Relaxed structures from a DFT study of Si at the coincidence interface of Cu(001) with TiN(001)

They can include metastable forms and reference structures, such as a clean host or a free molecule. Learned potentials proposed many of the starting structures, and made any amorphous part.

A periodic cell (Cu104N36SiTi36), relaxed in r2SCAN with the first 31 atoms held:
177
Lattice="-7.5849 5.0566 0 -5.0566 -7.5849 0 3.7924 -2.5283 23.6599" pbc="T T T"
Ti -2.956 -7.203 19.231
Ti -5.434 -5.484 19.231
N -3.381 -5.057 19.236
Ti -1.305 -4.626 19.229
Ti -8.009 -3.838 19.235
Ti -3.754 -2.96 19.229
N -1.678 -2.529 19.236
Ti 0.374 -2.102 19.231
N 2.525 -1.682 19.234
Ti -2.104 -0.383 19.231
N -0.001 -0.001 19.191
Ti -4.635 1.309 19.235
N -2.529 1.681 19.234
N -0.866 -6.723 19.313
N 0.861 -4.191 19.315
N -5.921 -3.395 19.315
Ti -6.322 -1.265 19.269
N -4.193 -0.863 19.313
Cu -1.182 -6.408 21.412
Cu 1.172 -3.877 21.412
Cu -6.232 -3.709 21.412
Cu -3.877 -1.178 21.412
Cu -6.346 -6.317 21.674
Cu -3.788 -6.297 21.678
Cu -1.272 -1.289 21.678
Cu 1.286 -1.269 21.674
Cu -1.25 -8.886 21.751
Cu -3.756 -3.778 21.751
Cu -1.303 -3.808 21.751
Cu -3.809 1.3 21.751
Cu -6.322 -1.265 21.855
Cu -5.064 -6.329 1.546
Cu -10.115 -3.801 1.537
Cu -7.588 -3.791 1.536
Cu -5.049 1.255 1.54
Cu -2.525 1.265 1.537
Cu -7.574 3.794 1.544
Cu -5.045 -3.804 1.56
Cu -2.526 -3.793 1.555
Cu -10.1 -1.26 1.563
Cu -7.581 -1.278 1.552
Cu -5.055 -1.255 1.555
Cu -2.537 -1.275 1.561
Cu -7.591 1.271 1.561
Cu -6.325 -5.062 3.322
Cu -3.787 -5.064 3.344
Cu -11.371 -2.532 3.335
Cu -8.852 -2.544 3.339
Cu -6.316 -2.536 3.335
Cu -1.261 -2.525 3.347
Cu -6.317 -0.001 3.338
Cu -3.779 0.005 3.346
Cu -1.266 -0.007 3.338
Cu -6.31 2.523 3.326
Cu -3.788 2.524 3.322
Cu -3.791 -2.528 3.355
Cu -8.842 -0.007 3.35
Cu -5.067 -6.317 5.105
Cu -10.102 -3.826 5.129
Cu -7.585 -3.822 5.121
Cu -5.074 -3.811 5.115
Cu -2.522 -3.798 5.123
Cu -10.121 -1.289 5.135
Cu -7.58 -1.283 5.112
Cu -5.056 -1.257 5.118
Cu -2.512 -1.252 5.15
Cu 0.025 -1.273 5.112
Cu -7.557 1.27 5.118
Cu -5.038 1.28 5.121
Cu -2.524 1.289 5.134
Cu -3.813 -7.655 6.892
Cu -3.847 -5.086 6.898
Cu -8.838 -2.592 6.877
Cu -6.32 -2.557 6.888
Cu -3.805 -2.556 6.864
Cu -1.183 -2.514 6.886
Cu -8.835 0.002 6.862
Cu -6.317 0.024 6.889
Cu -3.788 0.043 6.885
Cu -1.228 0.071 6.894
Cu -8.831 -5.066 7.03
Cu -6.352 -5.056 6.997
Cu -6.254 2.518 6.988
Cu -2.54 -6.447 8.489
Cu -2.493 -1.171 8.483
Cu -2.515 -3.799 8.565
Cu -5.062 -1.362 8.611
Cu -7.569 -1.177 8.607
Cu -7.586 -3.68 8.719
Cu -5.038 1.14 8.718
Cu -5.089 -6.343 8.765
Cu -5.033 -3.858 8.812
Cu 0.094 -1.251 8.752
Cu -7.586 1.313 8.816
Cu -10.011 -4.032 9.206
Cu -2.6 1.498 9.218
Si -1.65 -2.415 10.203
Cu -3.391 -5.19 10.269
Cu -6.3 -2.509 10.429
Cu -8.87 -1.996 10.386
Cu -3.733 -0.493 10.378
Cu -6.296 -0.078 10.44
Cu -1.229 -0.115 10.538
Cu -3.745 -7.523 10.59
Cu -5.716 -5.253 10.95
Cu -1.099 -4.611 10.973
Cu -3.89 -2.923 10.976
Cu 0.597 -2.347 10.977
Cu -8.024 -4.146 11.061
Cu -4.648 1.632 11.057
Ti -1.694 -2.491 12.921
Ti -5.065 -7.577 13.001
N -2.97 -7.17 12.969
N -5.493 -5.47 12.978
Ti -3.373 -5.107 12.968
N -1.262 -4.638 12.979
Ti -10.132 -4.135 12.999
N -8.022 -3.793 13.017
Ti -5.911 -3.347 13.014
N -3.808 -2.95 12.987
N 0.428 -2.116 12.996
Ti -8.38 -1.677 12.976
N -6.324 -1.265 13.013
Ti -4.273 -0.843 12.994
N -2.106 -0.416 12.981
Ti -6.726 0.811 13.031
N -4.633 1.263 13.017
Ti -2.524 1.603 12.995
N -3.374 -5.059 15.018
N -1.691 -2.529 15.023
N -8.429 -1.683 15.048
N -0.005 0 15.026
N -2.53 1.681 15.033
N -5.064 3.374 15.034
Ti -2.94 -7.156 15.084
Ti -5.485 -5.47 15.068
Ti -1.277 -4.624 15.07
Ti -8.014 -3.798 15.07
N -5.902 -3.373 15.057
Ti -3.78 -2.952 15.068
Ti 0.405 -2.113 15.072
Ti -6.327 -1.27 15.116
N -4.222 -0.846 15.051
Ti -2.121 -0.44 15.083
N -6.746 0.841 15.062
Ti -4.633 1.275 15.075
Ti -2.534 -9.263 17.16
N -2.95 -7.164 17.193
Ti -0.84 -6.742 17.187
N -5.476 -5.476 17.187
Ti -3.366 -5.064 17.153
N -1.265 -4.635 17.19
Ti 0.839 -4.22 17.181
N -8.006 -3.793 17.196
Ti -5.904 -3.365 17.183
N -3.797 -2.952 17.19
Ti -1.694 -2.52 17.163
N 0.416 -2.109 17.186
N -6.324 -1.264 17.237
Ti -4.22 -0.848 17.183
N -2.112 -0.421 17.194
Ti -0.002 -0.002 17.154
N -4.641 1.263 17.2
Ti -2.527 1.678 17.158
Cu -2.512 -7.561 23.394
Cu 0.004 -7.613 23.431
Cu -2.505 -5.088 23.436
Cu -0.026 -5.062 23.432
Cu -7.55 -5.035 23.431
Cu -5.08 -5.044 23.396
Cu 2.494 -2.553 23.433
Cu -5.032 -2.527 23.433
Cu -2.55 -2.501 23.436
Cu 0.023 -2.545 23.394
Cu -5.059 0.023 23.429
Cu -2.544 -0.027 23.395
Cu 0 -0.002 23.419

A periodic cell (Cu104N36SiTi36), relaxed in r2SCAN with the first 31 atoms held:
177
Lattice="-7.5849 5.0566 0 -5.0566 -7.5849 0 3.7924 -2.5283 23.6599" pbc="T T T"
Ti -2.956 -7.203 19.231
Ti -5.434 -5.484 19.231
N -3.381 -5.057 19.236
Ti -1.305 -4.626 19.229
Ti -8.009 -3.838 19.235
Ti -3.754 -2.96 19.229
N -1.678 -2.529 19.236
Ti 0.374 -2.102 19.231
N 2.525 -1.682 19.234
Ti -2.104 -0.383 19.231
N -0.001 -0.001 19.191
Ti -4.635 1.309 19.235
N -2.529 1.681 19.234
N -0.866 -6.723 19.313
N 0.861 -4.191 19.315
N -5.921 -3.395 19.315
Ti -6.322 -1.265 19.269
N -4.193 -0.863 19.313
Cu -1.182 -6.408 21.412
Cu 1.172 -3.877 21.412
Cu -6.232 -3.709 21.412
Cu -3.877 -1.178 21.412
Cu -6.346 -6.317 21.674
Cu -3.788 -6.297 21.678
Cu -1.272 -1.289 21.678
Cu 1.286 -1.269 21.674
Cu -1.25 -8.886 21.751
Cu -3.756 -3.778 21.751
Cu -1.303 -3.808 21.751
Cu -3.809 1.3 21.751
Cu -6.322 -1.265 21.855
Cu -5.077 -6.332 1.543
Cu -10.125 -3.805 1.537
Cu -7.599 -3.794 1.537
Cu -5.06 1.251 1.534
Cu -2.536 1.261 1.536
Cu -7.585 3.789 1.546
Cu -5.058 -3.807 1.56
Cu -2.537 -3.797 1.555
Cu -10.109 -1.262 1.56
Cu -7.59 -1.282 1.55
Cu -5.066 -1.258 1.553
Cu -2.552 -1.278 1.559
Cu -7.6 1.268 1.563
Cu -6.343 -5.066 3.322
Cu -3.805 -5.07 3.34
Cu -11.385 -2.534 3.328
Cu -8.868 -2.549 3.338
Cu -6.333 -2.539 3.338
Cu -1.279 -2.529 3.345
Cu -8.855 -0.012 3.345
Cu -6.331 -0.005 3.34
Cu -3.799 0.002 3.345
Cu -1.283 -0.013 3.333
Cu -6.322 2.518 3.325
Cu -3.806 2.517 3.324
Cu -3.81 -2.534 3.354
Cu -5.09 -6.331 5.099
Cu -10.126 -3.826 5.131
Cu -7.611 -3.828 5.118
Cu -5.097 -3.823 5.116
Cu -2.541 -3.808 5.115
Cu -10.141 -1.29 5.132
Cu -7.604 -1.284 5.112
Cu -5.077 -1.267 5.122
Cu -2.531 -1.26 5.141
Cu 0.01 -1.279 5.105
Cu -7.584 1.271 5.115
Cu -5.067 1.278 5.126
Cu -2.543 1.279 5.133
Cu -3.832 -7.659 6.896
Cu -3.883 -5.101 6.888
Cu -8.867 -2.585 6.881
Cu -6.351 -2.571 6.882
Cu -3.818 -2.568 6.856
Cu -1.213 -2.506 6.899
Cu -8.859 0.002 6.863
Cu -6.352 0.012 6.883
Cu -3.817 0.037 6.865
Cu -1.246 0.047 6.89
Cu -6.387 -5.077 6.999
Cu -6.289 2.514 6.997
Cu -3.81 2.517 7.023
Cu -2.577 -6.437 8.497
Cu -2.542 -3.813 8.527
Cu -2.532 -1.156 8.498
Cu -5.092 -1.382 8.592
Cu -7.609 -1.184 8.623
Cu -7.624 -3.699 8.707
Cu -5.068 1.141 8.707
Cu -5.132 -6.35 8.767
Cu -5.057 -3.87 8.809
Cu 0.044 -1.259 8.763
Cu -7.621 1.307 8.809
Cu -10.046 -4.041 9.219
Cu -2.636 1.494 9.246
Cu -3.388 -5.138 10.276
Cu -1.663 -2.452 10.254
Si -3.798 -0.511 10.295
Cu -6.376 -2.518 10.414
Cu -8.934 -2.026 10.394
Cu -6.32 -0.063 10.427
Cu -3.824 -7.499 10.549
Cu -1.304 -0.097 10.569
Cu 0.666 -2.37 10.946
Cu -5.709 -5.234 10.956
Cu -1.085 -4.67 10.985
Cu -3.978 -2.862 10.965
Cu -8.046 -4.162 11.063
Cu -4.599 1.556 11.084
Ti -4.252 -0.833 12.935
N -2.958 -7.169 12.98
N -5.485 -5.465 12.979
Ti -3.363 -5.095 12.952
N -1.253 -4.64 12.981
Ti -10.126 -4.137 12.998
N -8.012 -3.793 13.018
Ti -5.909 -3.34 13.02
N -3.798 -2.942 12.985
Ti -1.68 -2.494 12.968
N 0.437 -2.118 12.978
Ti -8.375 -1.681 12.98
N -6.313 -1.262 13.007
N -2.082 -0.418 12.983
Ti 0.001 -0.001 12.986
Ti -6.733 0.818 13.023
N -4.623 1.271 13.044
Ti -2.503 1.618 13.013
N -5.055 -7.584 15.024
N -7.577 -5.9 15.038
N -3.368 -5.054 15.014
N -10.114 -4.209 15.034
N -1.682 -2.529 15.018
N -8.422 -1.682 15.049
Ti -2.939 -7.152 15.084
Ti -5.466 -5.472 15.067
Ti -1.273 -4.637 15.067
Ti -8.011 -3.795 15.072
N -5.897 -3.37 15.058
Ti -3.786 -2.941 15.065
Ti 0.424 -2.109 15.068
Ti -6.307 -1.26 15.114
N -4.211 -0.844 15.056
Ti -2.121 -0.433 15.083
N -6.742 0.843 15.062
Ti -4.632 1.264 15.078
Ti -2.533 -9.261 17.16
N -2.947 -7.164 17.193
Ti -0.836 -6.74 17.186
N -5.474 -5.475 17.185
Ti -3.366 -5.067 17.157
N -1.262 -4.634 17.189
Ti 0.843 -4.221 17.184
N -8.002 -3.791 17.199
Ti -5.897 -3.363 17.181
N -3.793 -2.951 17.19
Ti -1.692 -2.519 17.154
N 0.418 -2.109 17.186
N -6.32 -1.264 17.236
Ti -4.217 -0.844 17.194
N -2.109 -0.421 17.193
Ti 0.002 0 17.156
N -4.637 1.265 17.199
Ti -2.523 1.677 17.16
Cu -2.518 -7.563 23.393
Cu -0.001 -7.613 23.431
Cu -2.511 -5.09 23.436
Cu -0.033 -5.065 23.431
Cu -7.557 -5.039 23.434
Cu -5.085 -5.045 23.395
Cu 2.489 -2.556 23.431
Cu -5.036 -2.527 23.431
Cu -2.556 -2.503 23.436
Cu 0.019 -2.547 23.392
Cu -5.064 0.021 23.431
Cu -2.551 -0.029 23.393
Cu -0.005 -0.003 23.418

A periodic cell (Cu104N36SiTi36), relaxed in r2SCAN with the first 31 atoms held:
177
Lattice="-7.5849 5.0566 0 -5.0566 -7.5849 0 3.7924 -2.5283 23.6599" pbc="T T T"
Ti -2.956 -7.203 19.231
Ti -5.434 -5.484 19.231
N -3.381 -5.057 19.236
Ti -1.305 -4.626 19.229
Ti -8.009 -3.838 19.235
Ti -3.754 -2.96 19.229
N -1.678 -2.529 19.236
Ti 0.374 -2.102 19.231
N 2.525 -1.682 19.234
Ti -2.104 -0.383 19.231
N -0.001 -0.001 19.191
Ti -4.635 1.309 19.235
N -2.529 1.681 19.234
N -0.866 -6.723 19.313
N 0.861 -4.191 19.315
N -5.921 -3.395 19.315
Ti -6.322 -1.265 19.269
N -4.193 -0.863 19.313
Cu -1.182 -6.408 21.412
Cu 1.172 -3.877 21.412
Cu -6.232 -3.709 21.412
Cu -3.877 -1.178 21.412
Cu -6.346 -6.317 21.674
Cu -3.788 -6.297 21.678
Cu -1.272 -1.289 21.678
Cu 1.286 -1.269 21.674
Cu -1.25 -8.886 21.751
Cu -3.756 -3.778 21.751
Cu -1.303 -3.808 21.751
Cu -3.809 1.3 21.751
Cu -6.322 -1.265 21.855
Cu -5.077 -6.33 1.548
Cu -10.127 -3.8 1.54
Cu -7.601 -3.792 1.538
Cu -5.063 1.255 1.542
Cu -2.538 1.264 1.542
Cu -7.586 3.794 1.548
Cu -5.06 -3.808 1.565
Cu -2.54 -3.798 1.56
Cu -10.114 -1.26 1.563
Cu -7.595 -1.279 1.553
Cu -5.068 -1.255 1.552
Cu -2.552 -1.277 1.565
Cu -7.602 1.27 1.565
Cu -6.345 -5.062 3.331
Cu -11.386 -2.531 3.34
Cu -8.871 -2.543 3.343
Cu -6.339 -2.535 3.337
Cu -1.28 -2.527 3.349
Cu -6.336 -0.007 3.343
Cu -3.803 0.004 3.348
Cu -1.284 -0.007 3.338
Cu -6.327 2.525 3.331
Cu -3.807 2.525 3.33
Cu -3.81 -5.071 3.355
Cu -3.816 -2.533 3.352
Cu -8.859 -0.012 3.352
Cu -5.092 -6.33 5.12
Cu -10.13 -3.816 5.141
Cu -7.611 -3.812 5.128
Cu -5.105 -3.811 5.125
Cu -2.55 -3.803 5.117
Cu -10.136 -1.289 5.149
Cu -7.605 -1.287 5.133
Cu -5.081 -1.266 5.124
Cu -2.543 -1.259 5.139
Cu -0.003 -1.267 5.116
Cu -7.583 1.266 5.114
Cu -5.07 1.276 5.124
Cu -2.548 1.28 5.137
Cu -3.837 -7.645 6.923
Cu -3.868 -5.085 6.893
Cu -8.866 -2.585 6.922
Cu -6.354 -2.554 6.92
Cu -3.834 -2.561 6.872
Cu -1.232 -2.523 6.884
Cu -8.852 0.013 6.875
Cu -6.341 0.01 6.901
Cu -3.827 0.029 6.891
Cu -1.273 0.043 6.911
Cu -6.375 -5.058 6.985
Cu -6.321 2.516 6.97
Cu -3.816 2.521 6.993
Cu -2.558 -6.391 8.518
Cu -2.552 -1.226 8.502
Cu -2.547 -3.807 8.571
Cu -5.099 -1.364 8.648
Cu -7.625 -3.756 8.734
Cu -7.607 -1.164 8.665
Cu -5.069 1.189 8.701
Cu -5.128 -6.327 8.762
Cu -5.054 -3.84 8.8
Cu -0.02 -1.258 8.752
Cu -7.617 1.314 8.806
Cu -2.594 1.334 8.947
Cu -10.133 -3.939 8.991
Cu -3.459 -5.166 10.293
Cu -1.66 -2.442 10.289
Cu -8.958 -2.126 10.396
Cu -3.763 -0.456 10.373
Cu -6.261 0.014 10.436
Cu -3.859 -7.527 10.509
Cu -6.39 -2.486 10.453
Cu -1.31 -0.067 10.56
Cu -5.835 -5.154 10.919
Cu -1.103 -4.725 10.937
Cu -3.98 -2.886 10.947
Cu 0.676 -2.395 10.917
Cu -4.506 1.757 11.019
Si -7.996 -4.047 11.199
Ti -5.05 -7.576 12.986
N -2.962 -7.163 12.986
N -5.476 -5.469 12.98
Ti -3.369 -5.104 12.959
N -1.248 -4.646 12.965
Ti -10.178 -4.131 12.997
N -7.995 -3.795 13.029
Ti -5.847 -3.333 13.028
N -3.794 -2.945 12.968
Ti -1.684 -2.495 12.957
N 0.439 -2.119 12.963
Ti -8.374 -1.64 12.97
N -6.312 -1.26 13.016
Ti -4.257 -0.839 12.977
N -2.085 -0.426 12.965
Ti -6.713 0.818 13.013
N -4.619 1.259 13.01
Ti -2.501 1.568 12.995
N -3.365 -5.055 15.017
N -1.682 -2.532 15.015
N -8.422 -1.68 15.049
N -4.21 -0.844 15.048
N 0.003 -0.002 15.023
N -2.521 1.681 15.039
N -5.059 3.373 15.037
Ti -2.934 -7.154 15.084
Ti -5.477 -5.474 15.072
Ti -1.265 -4.636 15.069
Ti -8.007 -3.789 15.053
N -5.89 -3.37 15.067
Ti -3.777 -2.949 15.074
Ti 0.421 -2.111 15.068
Ti -6.318 -1.265 15.116
Ti -2.111 -0.435 15.085
N -6.737 0.844 15.056
Ti -4.621 1.273 15.072
Ti -2.531 -9.266 17.16
Ti -5.056 -7.584 17.154
N -2.945 -7.164 17.194
Ti -0.837 -6.739 17.189
N -5.474 -5.476 17.186
Ti -3.366 -5.066 17.154
N -1.261 -4.634 17.19
Ti 0.847 -4.219 17.181
N -8.003 -3.793 17.19
Ti -5.897 -3.366 17.184
N -3.792 -2.951 17.19
Ti -1.689 -2.521 17.151
N 0.418 -2.11 17.184
N -6.32 -1.264 17.236
Ti -4.219 -0.844 17.187
N -2.109 -0.421 17.192
N -4.637 1.265 17.197
Ti -2.524 1.679 17.162
Cu -2.519 -7.564 23.396
Cu -0.004 -7.611 23.431
Cu -2.512 -5.088 23.438
Cu -0.033 -5.065 23.433
Cu -7.558 -5.036 23.433
Cu -5.086 -5.044 23.395
Cu 2.487 -2.554 23.433
Cu -5.038 -2.527 23.434
Cu -2.558 -2.5 23.436
Cu 0.017 -2.545 23.396
Cu -5.066 0.023 23.434
Cu -2.55 -0.026 23.396
Cu -0.007 -0.003 23.421

A periodic cell (Cu104N36SiTi36), relaxed in r2SCAN with the first 31 atoms held:
177
Lattice="-7.5849 5.0566 0 -5.0566 -7.5849 0 3.7924 -2.5283 23.6599" pbc="T T T"
Ti -2.956 -7.203 19.231
Ti -5.434 -5.484 19.231
N -3.381 -5.057 19.236
Ti -1.305 -4.626 19.229
Ti -8.009 -3.838 19.235
Ti -3.754 -2.96 19.229
N -1.678 -2.529 19.236
Ti 0.374 -2.102 19.231
N 2.525 -1.682 19.234
Ti -2.104 -0.383 19.231
N -0.001 -0.001 19.191
Ti -4.635 1.309 19.235
N -2.529 1.681 19.234
N -0.866 -6.723 19.313
N 0.861 -4.191 19.315
N -5.921 -3.395 19.315
Ti -6.322 -1.265 19.269
N -4.193 -0.863 19.313
Cu -1.182 -6.408 21.412
Cu 1.172 -3.877 21.412
Cu -6.232 -3.709 21.412
Cu -3.877 -1.178 21.412
Cu -6.346 -6.317 21.674
Cu -3.788 -6.297 21.678
Cu -1.272 -1.289 21.678
Cu 1.286 -1.269 21.674
Cu -1.25 -8.886 21.751
Cu -3.756 -3.778 21.751
Cu -1.303 -3.808 21.751
Cu -3.809 1.3 21.751
Cu -6.322 -1.265 21.855
Cu -5.065 -6.321 1.541
Cu -10.113 -3.795 1.531
Cu -7.589 -3.785 1.532
Cu -7.581 -1.272 1.548
Cu -5.05 1.263 1.532
Cu -2.524 1.272 1.533
Cu -7.573 3.801 1.54
Cu -5.046 -3.799 1.558
Cu -2.524 -3.788 1.554
Cu -10.098 -1.252 1.557
Cu -2.539 -1.267 1.56
Cu -5.056 -1.249 1.551
Cu -7.59 1.276 1.558
Cu -8.846 -5.051 3.319
Cu -3.787 -5.055 3.338
Cu -6.327 -5.05 3.318
Cu -11.366 -2.52 3.323
Cu -8.853 -2.537 3.336
Cu -6.317 -2.528 3.33
Cu -1.26 -2.513 3.339
Cu -8.841 0 3.346
Cu -6.315 0.009 3.334
Cu -3.783 0.018 3.337
Cu -1.263 0.003 3.328
Cu -6.306 2.535 3.318
Cu -3.792 -2.521 3.352
Cu -5.064 -6.312 5.09
Cu -10.106 -3.808 5.134
Cu -7.598 -3.808 5.122
Cu -5.081 -3.802 5.111
Cu -2.518 -3.792 5.121
Cu -10.119 -1.284 5.133
Cu -7.579 -1.279 5.104
Cu 0.04 -1.253 5.101
Cu -5.057 -1.241 5.112
Cu -2.506 -1.235 5.129
Cu -7.558 1.289 5.099
Cu -5.044 1.304 5.118
Cu -2.523 1.3 5.122
Cu -3.8 -2.523 6.835
Cu -8.805 -0.006 6.842
Cu -3.801 -7.643 6.926
Cu -3.86 -5.097 6.868
Cu -8.853 -2.571 6.908
Cu -6.338 -2.553 6.876
Cu -1.167 -2.481 6.868
Cu -6.325 0.053 6.869
Cu -3.784 0.079 6.862
Cu -1.209 0.079 6.875
Cu -6.372 -5.061 6.984
Cu -8.844 -5.039 7.032
Cu -6.266 2.54 7.005
Cu -2.498 -3.793 8.419
Cu -2.546 -6.372 8.529
Cu -5.074 -1.312 8.523
Cu -2.486 -1.127 8.455
Cu -7.558 -1.173 8.627
Cu -5.016 -3.83 8.723
Cu -7.571 -3.688 8.732
Cu -5.036 1.166 8.713
Cu -5.106 -6.322 8.77
Cu 0.04 -1.245 8.779
Cu -7.613 1.331 8.826
Cu -10.038 -3.997 9.211
Cu -2.617 1.466 9.242
Cu -3.365 -5.003 10.269
Cu -1.8 -2.485 10.27
Cu -6.21 -2.512 10.43
Cu -8.864 -2.034 10.384
Cu -3.769 -0.656 10.395
Cu -6.281 -0.047 10.412
Cu -3.777 -7.416 10.572
Cu -1.261 -0.129 10.563
Cu 0.604 -2.331 10.944
Cu -5.693 -5.281 10.964
Cu -1.029 -4.685 10.984
Cu -4.589 1.587 11.049
Cu -7.993 -4.16 11.055
Si -3.952 -2.932 11.128
N -2.962 -7.178 12.969
N -5.489 -5.47 12.986
Ti -3.355 -5.178 12.959
N -1.26 -4.645 12.977
Ti -10.128 -4.148 13.002
N -8.018 -3.798 13.016
Ti -5.987 -3.356 13.041
N -3.812 -2.967 12.956
Ti -1.622 -2.47 12.963
N 0.432 -2.121 12.976
Ti -8.377 -1.679 12.989
N -6.325 -1.265 13.032
Ti -4.286 -0.791 13.002
N -2.096 -0.421 12.975
Ti -0.01 -0.007 12.996
Ti -6.733 0.806 13.021
N -4.628 1.263 13.014
Ti -2.506 1.601 13.008
N -3.372 -5.064 15.019
Ti -3.793 -2.96 15.039
N -1.687 -2.533 15.016
N -0.002 -0.006 15.028
N -2.528 1.677 15.039
N -5.061 3.37 15.036
Ti -2.943 -7.162 15.093
Ti -5.471 -5.476 15.073
Ti -1.281 -4.633 15.066
Ti -8.017 -3.804 15.086
N -5.907 -3.376 15.072
Ti 0.421 -2.114 15.079
N -8.43 -1.687 15.055
Ti -6.323 -1.267 15.125
N -4.219 -0.846 15.056
Ti -2.119 -0.439 15.086
N -6.746 0.84 15.063
Ti -4.635 1.271 15.083
N -2.95 -7.166 17.195
Ti -0.838 -6.74 17.188
N -5.476 -5.478 17.188
Ti -3.367 -5.065 17.155
N -1.265 -4.635 17.19
Ti 0.84 -4.223 17.185
N -8.006 -3.794 17.202
Ti -5.9 -3.366 17.182
N -3.795 -2.954 17.181
Ti -1.693 -2.524 17.152
N 0.415 -2.111 17.187
Ti 2.52 -1.681 17.157
N -6.322 -1.266 17.24
Ti -4.22 -0.85 17.184
N -2.112 -0.424 17.195
Ti -0.003 -0.002 17.155
N -4.64 1.262 17.201
Ti -2.525 1.675 17.159
Cu -2.512 -7.558 23.391
Cu 0.004 -7.609 23.43
Cu -2.505 -5.085 23.434
Cu -0.024 -5.058 23.432
Cu -7.55 -5.032 23.429
Cu -5.079 -5.04 23.392
Cu 2.494 -2.551 23.43
Cu -5.03 -2.522 23.429
Cu -2.551 -2.498 23.434
Cu 0.023 -2.542 23.392
Cu -5.06 0.026 23.43
Cu -2.545 -0.025 23.392
Cu 0 0.001 23.416
